DFT results

amorphous Ta2O5 with 4.7 OH per nm², carrying the product of O-H* + Ru(acac)3 → O-Ru(acac)2* + Hacac, reaction Ru(acac)2* + H2 → RuH(acac)* + Hacac, 1.27 nm² surface unit cell by r2SCAN+rVV10 (remark: not checked against measurements; a higher saddle may lie on the way; a structure isn't fully relaxed; an unconfirmed saddle; one patch of a glass that a learned potential made; the slab has a lower form) → energy of the transition state with respect to the separated reactants 0.68 eV
pristine Cu(111), reaction [C4H9S]* + Ru(tmm)(CO)3 → [C4H9S]Ru(tmm)(CO)2* + CO (Ru(tmm)(CO)3 = tricarbonyl(trimethylenemethane)ruthenium) at a full inhibitor layer of diethyl sulfide (bound by Et2S → C4H9S* + ½ H2; 2.7 per nm²), lateral cell area 1.48 nm², under 10 Pa of gas by transition-state theory on optB88-vdW//r2SCAN+rVV10 (remark: not checked against measurements; an unconfirmed saddle; with estimated vibrations) → log10 of the forward rate constant from the adsorbed state (s⁻¹) at 250 °C -2.0, log10 of the reaction probability per surface collision at 250 °C -15.8
amorphous Si3N4 film surface with NH2 and NH site densities of 4.3 and 4.3 nm⁻², respectively, reaction [C8H18O3P]* + Ru(tmm)(CO)3 → [C8H18O3P]Ru(tmm)(CO)2* + CO (Ru(tmm)(CO)3 = tricarbonyl(trimethylenemethane)ruthenium) at a full inhibitor layer of octylphosphonic acid (bound by OctPO3H2 + NH2* → PC8H18O3* + NH3; 4.3 per nm²), less one molecule per cell,, lateral cell area 1.16 nm², under 10 Pa of gas by transition-state theory on HSE06-D3(BJ)//r2SCAN+rVV10 (remark: not checked against measurements; a lower path may exist; a structure isn't fully relaxed; energies may be too low, as the slab itself rearranged; from a constrained structure, not a true saddle; its edge-sharing tetrahedra may be unusually reactive; one patch of a glass that a learned potential made; the reference layer relaxed to a lower form; the slab has a lower form; with estimated vibrations) → activation energy of the reaction from the adsorbed state, from the local Arrhenius slope at 250 °C 5.30 eV, log10 of the forward rate constant from the adsorbed state (s⁻¹) at 250 °C -37.6, log10 of the reaction probability per surface collision at 250 °C -49.8
w-CoO(0001) with a bridging OH density of 5.7 × 10¹⁴ cm⁻² (Co native oxide model), HfCl4 adsorbed on a full inhibitor layer of (dimethylamino)trimethylsilane (bound by SiMe3(NMe2) + H* → SiC3H9* + C2H7N; 2.8 per nm²), less one molecule per cell,, lateral cell area 1.40 nm², under 10 Pa of gas by transition-state theory on rev-vdW-DF2//r2SCAN+rVV10 (remark: not checked against measurements; this method nearly closes the oxide's gap; with estimated vibrations) → log10 of the equilibrium fractional coverage by the intact molecule at 250 °C, ignoring reactions 0.0
a-MoO3 surface (4.1 OH nm⁻²) representing the native oxide of molybdenum, reaction RuCp2 → C10H9Ru* + H* (by C-H scission, and then H2O leaves to the gas, taking the surface's OH with it; RuCp2 = bis(cyclopentadienyl)ruthenium), 1.46 nm² surface unit cell by rev-vdW-DF2//r2SCAN+rVV10 (remark: r2SCAN+rVV10 missed its lab check on barriers; a lower path may exist; a spin crossing wasn't calculated; a structure isn't fully relaxed; from a constrained structure, not a true saddle; its electronic state is in doubt; one patch of a glass that a learned potential made; the path was followed in a higher electronic state) → energy of the transition state with respect to the separated reactants 0.54 eV
pristine Mo(110), MoO2Cl2 adsorbed on a full inhibitor layer of pinacolborane (bound by HBpin → BC6H12O2* + ½ H2; 2.6 per nm²), less one molecule per cell,, 1.54 nm² surface unit cell by transition-state theory on r2SCAN+rVV10 (remark: not checked against measurements; with estimated vibrations) → molecular desorption activation energy from the local Arrhenius slope at 400 °C 5.57 eV, log10(A_des / s⁻¹) for molecular desorption at 400 °C 18.2, base-10 logarithm of the rate constant for desorption of the intact molecule in s⁻¹ at 250 °C -35.5, base-10 logarithm of the rate constant for desorption of the intact molecule in s⁻¹ at 400 °C -23.5, base-10 logarithm of the rate constant for desorption of the intact molecule in s⁻¹ at 550 °C -15.9
TiN(111) terminated by a full O overlayer where the next N plane would sit, with one H per three O, tetrakis(dimethylamido)hafnium adsorbed on a full inhibitor layer of 3-hexyne (bound by hexyne + H* → C6H11*; 3.1 per nm²), 1.62 nm² surface unit cell by transition-state theory on r2SCAN+rVV10 (remark: not checked against measurements; with estimated vibrations) → base-10 logarithm of the rate constant for desorption of the intact molecule in s⁻¹ at 150 °C 12.1
pristine W(110), reaction C7H18NSi* + H2O → SiMe3(NEt2) + OH* at a full inhibitor layer of (diethylamino)trimethylsilane (bound by SiMe3(NEt2) → SiC7H18N* + ½ H2; 2.0 per nm²), lateral cell area 1.48 nm², under 10 Pa of gas by transition-state theory on rev-vdW-DF2//r2SCAN+rVV10 (remark: r2SCAN+rVV10 missed its lab check on layers' densities and losses; the loss may only thin the layer) → log10 of the net rate per site in s⁻¹ at 150 °C, for this reaction in the absence of competing ones -7.7, log10 of the net rate per site in s⁻¹ at 250 °C, for this reaction in the absence of competing ones -5.9, log10 of the net rate per site in s⁻¹ at 350 °C, for this reaction in the absence of competing ones -4.6, log10 of the net rate per site in s⁻¹ at 450 °C, for this reaction in the absence of competing ones -3.7
pristine Ru(0001), tricarbonyl(trimethylenemethane)ruthenium adsorbed on a full inhibitor layer of (dimethylamino)dimethyl(octyl)silane (bound by SiMe2(nOct)(NMe2) → SiC12H28N* + ½ H2; 1.9 per nm²), lateral cell area 1.57 nm², under 10 Pa of gas by transition-state theory on rev-vdW-DF2//r2SCAN+rVV10 (remark: not checked against measurements; it binds more strongly between the inhibitors; with estimated vibrations) → log10 of the equilibrium fractional coverage by the intact molecule at 250 °C, ignoring reactions -6.5
amorphous WO3 with 4.1 OH per nm² (a model of tungsten's native oxide), carrying the product of O-H* + Ru(C6H6)(chd) → O-Ru(C6H6)(chd·H)*, reaction Ru(C6H6)(chd·H)* + H2 → RuH(C6H6)* + chd·H2, lateral cell area 1.46 nm², under 10 Pa of gas by transition-state theory on optB88-vdW//r2SCAN+rVV10 (remark: not checked against measurements; a lower path may exist; one patch of a glass that a learned potential made; with estimated vibrations) → log10 of the forward rate constant from the adsorbed state (s⁻¹) at 250 °C 5.7
a-SiO2 (4.1 OH/nm²), tris(cyclopentadienyl)lanthanum adsorbed on a full inhibitor layer of (dimethylamino)trimethylsilane (bound by SiMe3(NMe2) + H* → SiC3H9* + C2H7N; 2.8 per nm²), less one molecule per cell,, 1.45 nm² surface unit cell by transition-state theory on ωB97M-V//r2SCAN+rVV10 (remark: not checked against measurements; one patch of a glass that a learned potential made; the slab has a lower form; with estimated vibrations) → molecular desorption activation energy from the local Arrhenius slope at 250 °C 1.09 eV, base-10 logarithm of the rate constant for desorption of the intact molecule in s⁻¹ at 150 °C 4.5, base-10 logarithm of the rate constant for desorption of the intact molecule in s⁻¹ at 250 °C 7.0, base-10 logarithm of the rate constant for desorption of the intact molecule in s⁻¹ at 350 °C 8.7
amorphous HfO2 with 6.7 OH per nm², reaction O-H* + HfCl4 → O-HfCl3* + HCl at a full inhibitor layer of pinacolborane (bound by HBpin + H* → BC6H12O2* + H2; 3.3 per nm²), less one molecule per cell,, 1.19 nm² cell by r2SCAN+rVV10 (remark: one patch of a glass that a learned potential made) → QTAIM charge of the reacting O atom at the transition state -1.24 e, QTAIM charge of the reacting H atom at the transition state 0.40 e, QTAIM charge of the reacting Hf atom at the transition state 2.56 e, QTAIM charge of the reacting Cl atom at the transition state -0.38 e